First-principles data

Formula	Space group	Case	Functional	Frequency at which the normalised accumulated lattice thermal conductivity reaches 50% [cm-1]	Frequency at which the normalised accumulated lattice thermal conductivity reaches 90% [cm-1]
Li2In2SiS6	Cc	at a temperature of 300 K	r2SCAN	31	67